Computed values

formula  space group  case  theory  remark  result
amorphous SiO2 with 4.1 OH per nm²  -  band of the Si-Cl stretch of Cl bonded to Si (mixed with the skeletal bend at SiH bonded to Cl and two O; one mode per cell) at the reacting site after the step O-SiHCl2* + H2O → O-SiHCl(OH)* + HCl (earlier: SiHCl3 binds at O-H and loses Cl as HCl), 1.5 nm² cell  rev-vdW-DF2  not checked against measurements; one small patch, and a learned potential made the glass; the product may have lower forms; less sure, as it couples to atoms that were held  infrared intensity (per cell, field normal to the surface) 1.3 km/mol
amorphous InGaZnO4 of low density (4.75 g/cm³)  -  O atom (bonded to 1 In and 3 Zn; 3.47 Å from the defect) at interstitial H (charge +1; as a hydroxyl; nearest metals Ga at 2.5 Å, In at 2.8 Å, In at 2.9 Å, In at 3.0 Å and In at 3.0 Å)  r²SCAN  such values missed their lab check; a learned potential made the glass; includes a lasting rearrangement of the glass  quadrupole coupling C_Q of ¹⁷O -1.10 MHz; field-gradient asymmetry η 0.28
isolated neutral Cd–Ir atom pair  -  head-on impact, CM-frame energies, lowest electronic state obtained  scalar-relativistic MP2  not checked against measurements; lacks spin-orbit coupling, which matters here  distance of closest approach (at 1 eV) 2.089 Å; distance of closest approach (at 3 eV) 1.942 Å; distance of closest approach (at 10 eV) 1.748 Å; distance of closest approach (at 30 eV) 1.515 Å; distance of closest approach (at 100 eV) 1.239 Å
hydroxylated monoclinic HfO2(-111), with 2.3 terminal OH and 2.3 bridging OH per nm²  -  surface O atom (bonded to 3 Hf, and to Si of the adsorbate; 0.9 Å below the adsorbate-free surface's top heavy atom) beside reacted Si2Cl6 (split into Cl5Si2 (on Hf and O) and Cl (on Hf)), coverage 0.76 per nm²  HSE06 ΔSCF on r2SCAN+rVV10 geometries  its lab check passed, but had no case like this; other products may be lower  core-level O 1s binding energy (from the vacuum level of the adsorbate-free surface, calibrated to one measured line) 535.98 eV; core-level O 1s binding-energy shift (relative to the substrate's own line) 0.78 eV
P21/c ZrO₂ co-doped with 6.25% Al and 6.25% Sc on the cation sublattice, charge-compensated by vacancies on 3.12% of O sites  -  fully relaxed, single Zr₂₈Al₂Sc₂O₆₂ SQS  r²SCAN  not checked against measurements; a more distorted form of the stress-free polar phase is lower  energy relative to the polar Pca21 phase -51.0 meV per formula unit
cleavage of chlorine from surface-bound Al(C₂H₅)₂Cl, with Al(C₂H₅)₂ and Cl both staying adsorbed, on θ-CuAl₂(001) terminated by aluminum  -  -  optB88-vdW//rev-vdW-DF2  the same calculation in rev-vdW-DF2 missed its lab check; the top lies below the separated reactants or products  activation barrier from the adsorbed reactant 0.31 eV; energy of the transition state relative to the gas-phase reactant -1.27 eV
gas-phase reaction TaCl4(NEt2) → TaCl4 + NEt2  -  -  PBE0-D3(BJ)  -  Ta-N distance to the leaving ligand in the reactant 1.896 Å; total Wiberg-Mayer bond order to the leaving ligand 1.26; relaxed force constant of the bond that breaks 452 N/m; Bader charge on the leaving ligand in the reactant -0.28 e; electronic dissociation energy to unrelaxed fragments 445 kJ/mol
the reaction NbCp(CO)4* → Nb(cyclo[CCHCHCHCH])(CO)4* + H* on Si-terminated NbSi2(10-12) precovered with 15.6 Nb per nm²  -  2.05 nm² cell  harmonic transition-state theory on RPBE//rev-vdW-DF2  the barrier may be too high, as the path starts above the reactants' lowest state; may be too fast, as any rise to the separated fragments isn't counted  log10 of the reaction probability per collision from the gas (300 °C) 0.0
AlN  -  defect pair of substitutional Mg on the Al site and a vacant N site (Mg_Al–Va_N), charge +2, atom: N with 3 Al at 1.83 to 1.88 Å and 1 Mg at 1.98 Å, 2.0 Å from the defect  r2SCAN ΔSCF  such values missed their lab check  core-level N 1s binding-energy shift (relative to the perfect crystal) 0.32 eV; initial-state part of the N 1s shift (relative to the perfect crystal) 0.44 eV; final-state (screening) part of the N 1s shift (relative to the perfect crystal) -0.12 eV
Mo  Im-3m  -  RPBE  -  change in relaxed volume from rev-vdW-DF2's 2.6 %
a free-standing (101) film of 8 cation layers cut from polar orthorhombic (Pca21) Hf0.5Zr0.5O2  -  polar axis c, Hf and Zr in alternate planes, with 3 H2O taken up on each face per 37 Å² cell  r2SCAN+rVV10  not checked against measurements; it may have no barrier to the lower form; only metastable  mean bond length in cation layer 7 (counted from the polarization's positive face) 2.136 Å; mean bond length in cation layer 8 (counted from the polarization's positive face) 2.132 Å
bare Ru(0001) versus methylated amorphous SiO₂ (a model of SiOCH), with 2.8 Si-CH₃ and 1.4 OH per nm²  -  initial uptake of bis(ethylcyclopentadienyl)ruthenium after the inhibitor diethyl sulfide (100 Pa; a full layer wherever it stays), precursor gas at 10 Pa  transition-state theory on r2SCAN+rVV10 (no better than guessing on published processes)  this method missed its lab check on sticking probabilities; first steps on ideal surfaces, not a film's selectivity; one patch of a glass that a learned potential made; the slab may have a lower form; this approach missed its lab check on selectivity; uptake on Ru(0001) is rough; uptake on SiOCH may be too high  log10 of the uptake rate on Ru(0001) over that on SiOCH (250 °C) 9.1; log10 of the uptake rate on Ru(0001) over that on SiOCH (350 °C) 6.8
a-In–Ga–Zn–O with cation ratio In:Ga:Zn = 2:1:2  -  O atom (bonded to 1 In and 3 Zn; 2.98 Å from the defect) at an O vacancy (charge 0; the missing O was bonded to 1 In, 1 Ga and 2 Zn; nearest metals Zn at 1.5 Å, Ga at 1.7 Å, In at 1.9 Å, Zn at 2.6 Å and Zn at 3.6 Å)  HSE06 on r2SCAN geometries  such values missed their lab check; a learned potential made the glass  quadrupole coupling C_Q of ¹⁷O 1.55 MHz
Ce-doped polar orthorhombic HfO₂ (Pca2₁) with Ce on 18.8% of cation sites  -  zero external stress, single Hf₂₆Ce₆O₆₄ SQS cell, concerted ferroelectric switching by O migration across the cation layers via Pbcm  r²SCAN  the same calculation in r2SCAN+rVV10 missed its lab check; real films switch at far lower fields  intrinsic coercive field from the path's steepest slope (forward) 16.2 MV/cm; intrinsic coercive field from the path's steepest slope (backward) 15.5 MV/cm
Si  -  defect pair of a substitutional S impurity and the Ni interstitial (S_Si–Niᵢ), total magnetization (μB): 0 for q = +2, 1 for q = +1  r²SCAN  this method missed its lab check  transition level above valence band (+2/+1) 0.17 eV; transition level below conduction band (+2/+1) 0.60 eV
an adlayer of atomic P on Si-terminated MnP-type RhSi(011) (axes b < a < c)  -  1.58 nm² cell  RPBE//rev-vdW-DF2  not checked against measurements; at best metastable in rev-vdW-DF2  mean formation energy per adsorbate (16.4 per nm², against PH3(g) and H2(g)) -0.02 eV
gas-phase dissociative ionization e⁻ + SiCpH3 → SiCpH2 + H⁺ + 2 e⁻  -  -  CCSD(T)//ωB97X-D3(BJ)  not checked against measurements  thermochemical threshold energy at 0 K 17.50 eV
bare W(110)  -  surface W atom (bonded to 10 W, and to Si and Cl of the adsorbate; 0.1 Å above the adsorbate-free surface's top heavy atom) beside reacted Si(nPr)Cl3 (split into C3H7Si (on W) and 3 × Cl (on W)), coverage 0.88 per nm²  r2SCAN+rVV10  other products may be lower  shortest bond length W-W 2.69 Å; longest bond length W-W 3.32 Å; bond length W-Si (to the adsorbate) 2.47 Å; bond length W-Cl (to the adsorbate) 2.59 Å
NbNiAs  Pnma  r2SCAN structure, axes b < a < c  PBEsol  -  ballistic conductance per area (across the (001) plane) 0.167 ×10¹⁵ S/m²; ballistic conductance per area (across the (100) plane) 0.157 ×10¹⁵ S/m²; ballistic conductance per area (across the (010) plane) 0.153 ×10¹⁵ S/m²; ballistic conductance per area (across the (110) plane) 0.156 ×10¹⁵ S/m²; ballistic conductance per area (across the (101) plane) 0.170 ×10¹⁵ S/m²; ballistic conductance per area (across the (011) plane) 0.156 ×10¹⁵ S/m²
MoF₆ adsorbed on the F-precovered (9.7 nm⁻²), Si-terminated (112) surface of tetragonal MoSi₂  -  A = 1.24 nm²  r2SCAN+rVV10//rev-vdW-DF2  the same calculation in rev-vdW-DF2 missed its lab check on clean surfaces; the surface itself rearranges; the layer rearranges into a higher form than its reference, and a lower one may exist; an adsorbed state may be short-lived; a ligand has nearly left the adsorbed molecule; may include a further rebuilding of the surface  change in adsorption energy from the clean surface (positive if weaker) 1.97 eV
GB diffusion of C in bcc Nb (along the Σ5(210)[001] STGB)  -  -  RPBE  the same calculation in r2SCAN missed its lab check  energy of the substitutional C above the most stable state of C there 1.17 eV; energy of the interstitial C above the most stable state of C there 0.00 eV
MgO  Fm-3m  B on Mg's site, charge 0, spin 1/2, about C3v symmetry, nucleus: O with 6 Mg at 2.09 to 2.12 Å, 2.99 Å from the atom with the most spin  r2SCAN on HSE06 geometries  -  quadrupole coupling eQVzz/h of ¹⁷O 0.49 MHz; net spin on the atom (in its Voronoi cell) 0.002 electrons
single Ti atom on freestanding pristine monolayer 1H-TaS₂  -  -  rev-vdW-DF2  not checked against measurements  barrier to pass through the sheet from where it lands 3.58 eV
Ti  P6₃/mmc, #194  In substituting for Ti at the I2 intrinsic stacking fault on (0001)  RPBE on r2SCAN geometries  not checked against measurements  segregation energy (on the site nearest the fault plane, negative if bound) -0.359 eV